Computed values

According to MACE-MPA-0 (machine-learned potential), PtCoAl in No. 189 has a cell volume per atom of 13.6 Å³/atom. According to DFT-PBEsol, CoGeF4 in No. 15 (at 3 GPa) (remark: doubtful) has a CBM effective mass of 6.83 m₀. According to DFT-HSE06, Gd2Ni2In in No. 127 has a magnetic moment of 2.86 μ_B/atom. At the r2SCAN+SOC level, merenskyite (palladium ditelluride) shows a DOS within ~0.2 eV of EF of 0.476 states/eV per atom and a Fermi-surface average of vF of 5.928 10⁵ m/s.